Calculated properties

- Ti–N bond breaking by HF(aq) aided by H3O⁺(aq) at an oxidized titanium nitride surface (cluster model: TiF3-NH2), extra explicit H2O: 3, etchant: 1 mol/L, preassociated, pathway: metal binds incoming ligand first: B3LYP-D4/C-PCM (remark: this method missed its lab check; the metal has fewer neighbors than in many solids, so may react far more easily than its film; the metal may hold too few waters; ωB97M-V's barriers on metals are below measured ones) Gibbs energy rise at 25 °C (between the two points that set ωB97M-V's barrier) 60.2 kJ/mol
- the aqueous conversion of [Cu(C5HF6O2)(H2O)2] (distorted tetrahedral, singlet, ligand bound by 2 carbonyl O) to [Cu(C5HF6O2)(H2O)3] (seesaw, singlet, ligand bound by 1 carbonyl O), balanced by liquid water; ligand, in any protonation state: hexafluoroacetylacetonate: r²SCAN-D4/SMD//B3LYP-D4 with no outer waters (remark: not checked against measurements) standard Gibbs energy change at 25 °C 21.3 kJ/mol
- Al(CH3) adlayer on the Ru(10-15) surface, cell cross-section 1.35 nm^2: optB88-vdW//rev-vdW-DF2 (remark: not checked against measurements; a forced packing, past saturation) mean formation energy per adsorbate (12.6 per nm², against Al(s), CH4(g) and H2(g)) -0.76 eV
- H loss from Ta(NH)F* to give TaNF* and H* on the N-terminated (10-11) facet of epsilon-TaN: rev-vdW-DF2 (remark: this method puts whole depositions too far uphill) reaction energy (each species adsorbed separately) -0.78 eV
- the transition state of the gas-phase reaction WF6 + SiCl(OSiH3)3 → WClF5 + SiF(OSiH3)3, singlet path; second reactant: a molecular model of a chloride; surface modeled: silica: ωB97X-D3(BJ) W-F distance (breaking bond) 2.13 Å, W-F Mayer bond order (breaking bond) 0.41, Si-Cl distance (breaking bond) 2.37 Å, Si-Cl Mayer bond order (breaking bond) 0.56, W-Cl distance (forming bond) 2.48 Å, W-Cl Mayer bond order (forming bond) 0.70
- bulk SiGe (F-43m) in which 1.56% of the germanium sites are occupied by boron (impurity density 3.7×10²⁰ cm⁻³), periodically doped ordered alloy, neutral impurities, r2SCAN cell parameters from before doping, excluding SOC: LAK on r²SCAN geometries (remark: not checked against measurements) shift of the valence band edge on doping (aligned at the host's cores) 0.036 eV, spectral weight kept by the valence band edge 99 %, share of the valence band edge on B 0.9 %, shift of the conduction band edge on doping (aligned at the host's cores) 0.026 eV, spectral weight kept by the conduction band edge 99 %, share of the conduction band edge on B 0.2 %
- β-Si3N4 (0001) slab with 6.0 surface NH2 and 6.0 surface NH per square nanometer, etch step (*N)SiF3 + NH3(g) → *NH + SiF3(NH2)(g) (NH3 breaking the last Si-N back bond; once the site has reacted with 2 HF), 1.50 nm^2 surface supercell: r²SCAN+rVV10 length of the new N-H bond in the product 1.02 Å
- corundum (alumina), Sr-for-Al substitution, q = -1, Sr displaced from the lattice site, without electron-phonon scattering, isotropic average: HSE06 (partly with r²SCAN force constants) + T-matrix and Boltzmann transport (remark: the same calculation in r2SCAN missed its lab check on dopants that give free carriers; the defect's scattering is probably a little low) lattice thermal conductivity at 300 K (1e17 defects/cm³) 37.3 W/(m K), lattice thermal conductivity at 300 K (1e18 defects/cm³) 37.1 W/(m K), lattice thermal conductivity at 300 K (1e19 defects/cm³) 35.2 W/(m K), lattice thermal conductivity at 300 K (1e20 defects/cm³) 26.5 W/(m K), lattice thermal conductivity at 300 K (1e21 defects/cm³) 12.9 W/(m K)
- gas-phase dissociative ionization e⁻ + MeNHNH2 → NH2NHCH2⁺ + H + 2 e⁻, parent molecule: methylhydrazine: r²SCAN-D4//ωB97X-D3(BJ) thermochemical threshold energy at 0 K 9.71 eV
- non-crystalline In–Ga–Zn oxide with [In]:[Ga]:[Zn] = 3:1:1, O atom (bonded to 3 In and 1 Ga at 1.84 to 2.35 Å), quenched structure 2, no defects: r2SCAN (remark: such values missed their lab check; a learned potential made the glass; the sign means little, as η is near 1) quadrupole coupling C_Q of ¹⁷O 1.66 MHz, field-gradient asymmetry η 0.90
- amorphous indium zinc oxide with an atomic In:Zn ratio of 1:1, In atom (neighbours O at 2.07, 2.11, 2.16, 2.16 and 2.25 Å; nearest metal Zn at 2.91 Å; 5.29 Å from the defect) at an O vacancy (charge +1; the missing O was bonded to 2 In and 3 Zn; nearest metals Zn at 1.9 Å, In at 2.2 Å, Zn at 2.4 Å, Zn at 2.6 Å and In at 2.6 Å): LAK on r²SCAN geometries (remark: not checked against measurements; a learned potential made the glass; it may ionize in a larger cell; the isotropic part lacks core polarization; this form is never the stable one in HSE06) isotropic ¹¹⁵In hyperfine coupling 85.0 MHz, principal ¹¹⁵In hyperfine value (smallest in size) 81.0 MHz, principal ¹¹⁵In hyperfine value (middle in size) 82.0 MHz, principal ¹¹⁵In hyperfine value (largest in size) 91.0 MHz
- yttrium-doped wurtzite AlN (8.33% of cation sites) with dopants only in alternate basal planes, relaxed lattice, Al44Y4N48 simulation cell: HSE06 (remark: the same calculation in r2SCAN+rVV10 missed its lab check) electromechanical coupling kt² 8.2 %